Computed values

[HSE06 ΔSCF on r2SCAN+rVV10 geometries] amorphous SiO2 with 4.1 OH per nm², C atom (in a molecule with no bond to the surface; bonded to O and 2 C; one of 2 alike) of intact adsorbed hexafluoroacetylacetone (enol), coverage 0.69 per nm² (remark: not checked against measurements; one small patch, and a learned potential made the glass; the surface is metastable, as it has a lower form): C 1s core-level shift vs. gas-phase hexafluoroacetylacetone (reference C bonded to O and 2 C, 1.31, 1.36 and 1.52 Å from its non-H neighbours) = -0.60 eV
[r2SCAN ΔSCF on r2SCAN+rVV10 geometries] bixbyite-phase In2O3(111) after hydroxylation, with 3.4 OH/nm² in bridging positions, C atom (in C6H6N; bonded to N and 2 C) of the adsorbed product of the step OH* + aniline → NHPh* + H2O, adsorption density 0.56 nm⁻² (remark: not checked against measurements; the product may have lower forms): C 1s core-level shift relative to C bonded to N and 2 C in gas-phase aniline = -1.33 eV, initial-state part of the C 1s shift (relative to C bonded to N and 2 C in gaseous aniline) = 0.08 eV, final-state (screening) part of the C 1s shift (relative to C bonded to N and 2 C in gaseous aniline) = -1.41 eV
[r2SCAN ΔSCF on r2SCAN+rVV10 geometries] amorphous Al2O3 with 7.2 F per nm², C atom (bonded to 3 H and Ga; one of 2 alike) of intact adsorbed GaMe3, coverage 0.90 per nm² (remark: not checked against measurements; one small patch, and a learned potential made the glass; the surface is metastable, as it has a lower form; at best metastable, as a reacted form is lower; a bond of the surface opens): C 1s core-level shift (CLS) referenced to C with 3 H and one Ga as bonded neighbors in the free TMGa molecule = 0.37 eV, initial-state part of the C 1s shift (relative to C bonded to 3 H and Ga in gaseous GaMe3) = 1.23 eV, final-state (screening) part of the C 1s shift (relative to C bonded to 3 H and Ga in gaseous GaMe3) = -0.86 eV
[PBEsol ΔSCF on r2SCAN+rVV10 geometries] p(2×2)-O/Ir(111) (0.25 ML, fcc hollow), C atom (in C3H5O; bonded to 2 H and 2 C) of reacted EtCOOH (split into C3H5O (on Ir and O) and OH (on Ir)), adsorption density 0.98 nm⁻² (remark: not checked against measurements; other products may be lower): core-level C 1s binding-energy shift (relative to C bonded to 2 H and 2 C in gaseous EtCOOH, after adding the adsorbate-free surface's work function) = -1.06 eV